IrLaGe<sub>3</sub> [I4mm, tetragonal] was studied in hybrid DFT (HSE06), where its electronic DOS in a window of about ±0.2 eV centered on the Fermi energy equals 0.234 states/eV per atom.

Nb2Al [I4/mcm] was studied in mBEEF, where its electronic DOS in a window of about ±0.2 eV centered on the Fermi energy equals 0.648 states/eV per atom.

Within DFT (r2SCAN), InAl2NSb2 [Cm] (on the lattice of InGa2NSb2) is found to have an electronic DOS in a window of about ±0.2 eV centered on the Fermi energy of 0.152 states/eV per atom.

ZnInMgSr [R3m, rhombohedral] was studied in BEEF-vdW, where its electronic DOS in a window of about ±0.2 eV centered on the Fermi energy equals 0.601 states/eV per atom and its mean Fermi velocity ⟨v<sub>F</sub>⟩ equals 5.199 10⁵ m/s.